Computed values

BaPb3 (R-3m), (0001) surface, 22.6 Å film by r2SCAN+rVV10 → work function 3.12 eV
Ca3La5 (P4/mmm), neutral La vacancy (site 1 of 3), 32-atom cell, La-rich by PBEsol → formation energy 1.38 eV
Mg8La (I4/mmm), (110) surface, 13.6 Å film by r²SCAN → mean distance to the nearest neighbour 3.153 Å, distance between the film's outermost nuclei 11.58 Å, shortest distance between two atoms 3.048 Å
Ba2TiPbO6 (Fm-3m) by HSE06 → calculated widest gap near the Fermi level 2.906 eV, calculated gap between filled and empty levels 2.906 eV
FeIr3Ag2Rh10 (Pmm2, orthorhombic), two dopants in close proximity by BEEF-vdW → density of states within about 0.4 eV of the Fermi level 1.260 states/eV per atom, spin polarisation near the Fermi level -4.38 %, largest spin moment on one atom 3.080 μB
LaIr4Ge6, (001) surface slab, thickness ≈ 9 Å, indices referred to the ordered cell, Si substituted for the outermost Ge by SG4 → work function 4.83 eV
MgZrPdCu (F-43m), (110) surface, 11.3 Å film by r2SCAN+SOC (remark: doubtful) → density of states within about 0.2 eV of the Fermi level 0.720 states/eV per atom
Ba2Se3 (Cmc2_1, orthorhombic), neutral Se vacancy (V_Se) (site 3 of 3), 30-atom supercell, Se-rich conditions by BLYP (remark: doubtful: it includes the strain energy of another functional's geometry) → formation energy 0.02 eV
L21 MnCo2Ge, Pt-on-Mn substitution (Pt_Mn), substitution level 1/8 by optB86b-vdW (remark: doubtful: the average over energy may be far from the value at the Fermi level itself, and can even change the other way) → density of states within about 0.4 eV of the Fermi level 0.495 states/eV per atom, spin polarisation near the Fermi level 19.49 %
Ba2Zr3O8 (C2/m, monoclinic) by OFR2 → formation energy -3.38 eV/atom
CaYPt4Sn2 (P-6m2), Ag substituting for Pt (next to 3 Ca, 4 Pt, 3 Sn and 1 Y), 1 in 16 by rev-vdW-DF2 → density of states within about 0.4 eV of the Fermi level 0.475 states/eV per atom
RbMgBO3 (P2_13, cubic), neutral Rb vacancy (V_Rb), 24-atom simulation cell by DD-RSH-CAM → calculated gap between filled and empty levels 0.000 eV, net spin moment of the cell 1 μB, largest spin moment on one atom 0.209 μB
Y2Co2Zn (Immm, orthorhombic), (100)-oriented surface, 8.1 Å thick by PET-OMat-S (machine-learned potential) → surface energy 1.23 J/m2
Fe4Ir4Mn4AlGa3 (P-43m, cubic) by HSE06 (remark: doubtful) → volume 14.1 Å³/atom
indium monotelluride (InTe) (C2/m, monoclinic), neutral Te vacancy (V_Te) (site 2 of 3), 36-atom supercell, In-rich conditions by HSE06+D3(BJ) (remark: doubtful: it includes the strain energy of another functional's geometry) → formation energy 1.83 eV
hafnium triselenide (HfSe3) (P2_1/m, monoclinic) by rVV10 → bulk modulus 36 GPa